Simulation summary

formula & symmetry & case & theory & result & measured \\
\hline
O6SnTi2 & P-31m, no. 162 & - & HSE06 & total magnetic moment per atom 0.00 μ_B/atom & - \\
O10SbV3 & Pc, no. 7 & - & r²SCAN+rVV10 & total magnetic moment per atom 0.00 μ_B/atom & - \\
AlCl3O9S3 & P-3, no. 147 & - & optB86b-vdW & total magnetic moment per atom 0.00 μ_B/atom & - \\
CN3Ti4 & R-3m, no. 166 & - & phonons alone in r²SCAN, at 300 K & conduction-electron mean free path at room temperature calculated with r2SCAN plus any correction for spin-orbit interaction 5.0 nm; phonon contribution to the electrical resistivity at room temperature at the r2SCAN level, with any spin-orbit coupling (SOC) correction included 18.29 μΩ·cm & - \\
InScSe3 & R3m, no. 160 & - & HSE06 & calculated smallest direct gap 1.68 eV; calculated band gap including spin-orbit coupling 1.53 eV; ρ 4.75 g/cm³; energy above the convex hull of competing phases 22 meV per atom & - \\
IrO4V & C2/m, no. 12 & temperature: 300, grain: 50 & Boltzmann equation in r²SCAN+U & directionally averaged κL at room temperature (BTE, r2SCAN+U) 12.82 W m⁻¹ K⁻¹; lattice thermal conductivity along the least conductive direction at room temperature (BTE, r2SCAN+U) 10.32 W m⁻¹ K⁻¹; ratio of maximum to minimum directional lattice thermal conductivity at room temperature from the Boltzmann transport equation with r2SCAN+U 1.57; mean phonon Γ/ω at room temperature (r2SCAN+U BTE) 0.95 %; relative contribution of phonon coherences to the lattice thermal conductivity at room temperature (BTE, r2SCAN+U) 2.04 %; average lattice thermal conductivity at room temperature for a grain size of 50 nm (r2SCAN+U) 4.7 W m⁻¹ K⁻¹ & - \\
B2BeCN4 & I-4, no. 82 & - & r2SCAN & formation enthalpy -0.85 eV/atom & - \\
MgN4Sc3 & Pm-3m, no. 221 & - & r2SCAN & square root of the Fermi-surface average of v_F² 3.08 10⁵ m/s; Drude plasma frequency for E ∥ a 3.19 eV; ωp,b 3.19 eV; plasma energy along the c direction 3.19 eV & - \\
AsErPd5 & P4/mmm, no. 123 & - & r2SCAN & ρ 11.03 g/cm³; energy above the convex hull of competing phases -51 meV per atom; DOS at EF 0.26 per eV per atom & - \\
Sc2CuN & P4/nmm & - & r2SCAN & bulk elastic modulus 138 GPa & - \\
TaTe & P-6m2 & - & r2SCAN & total magnetic moment per atom 0.00 μ_B/atom & - \\
As2S2Ta & R-3m, no. 166 & - & r²SCAN+rVV10 & ρ 6.06 g/cm³; energy above the convex hull of competing phases 36 meV per atom; cohesion energy 4.79 eV/atom; DOS at EF 0.39 per eV per atom & - \\
AlFeN2 & P-4m2, no. 115 & - & r²SCAN, Reuss's bound at 300 K & bulk modulus (Reuss bound) at room temperature calculated with r²SCAN 186.8 GPa & - \\
MnRhTe2Zr2 & P-4m2, no. 115 & - & r²SCAN+rVV10 & formation enthalpy -0.68 eV/atom & - \\
BeCP2 & I-42d, no. 122 & - & HSE06 & V/N 12.0 Å³/atom & - \\
HfTi2O6 & P21/c & no spin & HSE06 & calculated smallest direct gap 4.21 eV; ρ 6.61 g/cm³ & - \\
KTlGa2Te3 & C2/m & temperature: 300 & Boltzmann equation in PET-MAD, on a structure that the potential relaxed and DFT didn't & κC/(κP + κC) at room temperature (phonon BTE, ML potential) 22.01 %; relative weight of the four-phonon channel in the scattering of phonons that carry heat, from MLIP-based Boltzmann transport at room temperature 14.9 %; Λ50 at room temperature (phonon BTE, MLIP) 8.2 nm; MLIP lattice thermal conductivity in the a direction at room temperature from the phonon BTE 0.77 W m⁻¹ K⁻¹; lattice thermal conductivity along the b axis at room temperature from the Boltzmann transport equation with a machine-learning potential 0.49 W m⁻¹ K⁻¹; phonon thermal conductivity along the c axis at room temperature from the BTE with an ML potential 0.75 W m⁻¹ K⁻¹ & - \\
Be3MnS4 & I-42m, no. 121 & - & r2SCAN & largest site-resolved magnetic moment 4.12 Bohr magnetons; saturation magnetic polarisation Js 0.00 T; E(lowest non-FM order) − E(FM) -10 meV per magnetic atom & - \\
La2ThO4Te & P4/mmm & - & r²SCAN+rVV10 & formation enthalpy -3.67 eV/atom & - \\
Ge2O6Ti & P4_2/mnm, no. 136 & - & r2SCAN & formation enthalpy -2.29 eV/atom & - \\
CaCd2Sb2 & P-3m1, no. 164 & temperature: 600, bands: hse06, carriers: holes, doping: 19 & perturbation theory (r²SCAN) & high-frequency dielectric constant used as input to AMSET 13.4 & - \\
Cd3BeTe4 & I-42m & - & r2SCAN & V/N 31.7 Å³/atom & - \\
N3ScTa2 & P6_3/mmc, no. 194 & - & r2SCAN & bulk elastic modulus 314 GPa & - \\
O2Tl2Zn & P3m1, no. 156 & - & rev-vdW-DF2 & ρ 9.42 g/cm³; energy above the convex hull of competing phases 125 meV per atom & - \\
OsPS & P2_1/c, no. 14 & - & r²SCAN+rVV10 & V/N 15.1 Å³/atom & - \\
AgCu2Sc3Se6 & C2/m & - & AMSET without the carriers' screening of phonons (r²SCAN's bands fitted to HSE06's, with spin-orbit coupling) & n-type power factor anisotropy at 900 K (AMSET, best-axis peak over worst-axis value at the same doping) 6.8; (S²σ)_max along the best-performing axis (n-type, T = 900 K, AMSET) 23.3 μW/(cm K²); electrical conductivity at an electron concentration of 10¹⁹ cm⁻³ and 900 K (AMSET) 10 S/cm; μn from AMSET at 900 K and 10¹⁹ electrons/cm³ 6 cm2/V·s & - \\
Sc3Ru4In & Im-3m & - & revTPSS & total magnetic moment per atom 0.00 μ_B/atom & - \\
Be2O4Si & I-4, no. 82 & - & r2SCAN & modulus of rigidity (G) 106 GPa; Young's modulus 260 GPa & Be2O4Si (phenacite, R-3): shear modulus 98.9 GPa (single crystal, 298 K, isotropic average) \\
HfPt4TiZr2 & Pm, no. 6 & - & r2SCAN & formation enthalpy -1.14 eV/atom & - \\
O8Ta2Te(100) surface & P2_1/c, no. 14 & - & r2SCAN & ionization potential 6.72 eV & - \\
K7CN2 & P-3m1 & - & r2SCAN & V/N 48.8 Å³/atom & - \\
Mn3AsN & P-4m2 & - & r2SCAN & largest site-resolved magnetic moment 3.73 Bohr magnetons; saturation magnetic polarisation Js 0.00 T; spin polarization ratio at the Fermi energy (absolute value) 0.00 %; E(lowest non-FM order) − E(FM) -367 meV per magnetic atom & - \\